Simulation summary

a-In–Ga–Zn–O with cation ratio In:Ga:Zn = 4:1:1, O atom (neighbours In at 2.02 Å (which has 5 O), In at 2.03 Å (6 O), Zn at 2.09 Å (5 O); 3.99 Å from the defect) at an O vacancy (charge +2; the missing O was bonded to 4 In; nearest metals In at 2.0 Å, In at 2.6 Å, In at 2.6 Å, In at 2.7 Å and In at 3.6 Å), convolved with a 1 eV broadening function, energies calibrated on the observed peak of ZnO | r2SCAN with half a core hole (remark: not checked against measurements; a learned potential made the glass; includes a lasting rearrangement of the glass) | O K-edge absorption cross section at the 1st of 4 peaks 0.86 Mb | O K-edge XANES peak height (absolute cross section, 2nd of 4 peaks) 0.82 Mb | oxygen K-edge X-ray absorption cross section at peak 3 of 4 0.85 Mb | σ_abs at the 4th of 4 O K-edge maxima 0.47 Mb
amorphous In-Zn mixed oxide with a molar In-to-Zn ratio of 2:1, In atom (bonded to 6 O at 2.10 to 2.32 Å), pristine structure from quench run 7 | LAK on r2SCAN geometries (remark: such values missed their lab check, which had only other elements; a learned potential made the glass; the sign means little, as η is near 1) | indium-115 quadrupolar coupling C_Q -159 MHz
substitutional C on the Si site near the SiO2/4H-SiC(1-100) interface, site with 1 C and 3 O neighbors in amorphous SiO2, 0.3 Å away from interface 1 | TASK (remark: one site in one model; one charge is only metastable; involves a charge that breaks a bond of the interface's own; the same calculation in HSE06 missed its lab check) | E(0/-1) − EV in terms of the 4H-SiC valence band edge 3.24 eV
amorphous Ga-Zn mixed oxide with a molar Ga-to-Zn ratio of 1:2, O atom (bonded to 2 Ga and 1 Zn; 3.75 Å from the defect) at interstitial H (charge +1; as a hydroxyl; nearest metals Ga at 2.5 Å, Zn at 2.5 Å, Zn at 2.8 Å, Ga at 3.0 Å and Zn at 3.3 Å) | HSE06 on r2SCAN geometries (remark: such values missed their lab check; a learned potential made the glass; includes a lasting rearrangement of the glass) | oxygen-17 quadrupolar coupling C_Q 5.87 MHz